Simulation summary

Calculations on PtCuGa (C2/m) with DFT-r2SCAN yield an interband ε2 at 0.5 eV of 69, an interband ε2 at 0.75 eV of 56, an interband ε2 at 1 eV of 34, an interband ε2 at 1.25 eV of 22, an interband ε2 at 1.5 eV of 19 and an interband ε2 at 2 eV of 11.

Calculations on LiAcMgPt2 (I-4m2) with DFT-r2SCAN yield an interband ε2 at 0.5 eV of 75, an interband ε2 at 0.75 eV of 49, an interband ε2 at 1 eV of 37, an interband ε2 at 1.25 eV of 19, an interband ε2 at 1.5 eV of 12 and an interband ε2 at 2 eV of 12.

With DFT-r2SCAN, we obtain for PdGaSn (F-43m) an interband ε2 at 0.5 eV of 23, an interband ε2 at 0.75 eV of 16, an interband ε2 at 1 eV of 15, an interband ε2 at 1.25 eV of 15, an interband ε2 at 1.5 eV of 15 and an interband ε2 at 2 eV of 25.

With DFT-r2SCAN, we obtain for Ba4Pd3Au (Pmm2) an interband ε2 at 0.5 eV of 25, an interband ε2 at 0.75 eV of 15, an interband ε2 at 1 eV of 16, an interband ε2 at 1.25 eV of 15, an interband ε2 at 1.5 eV of 15 and an interband ε2 at 2 eV of 12.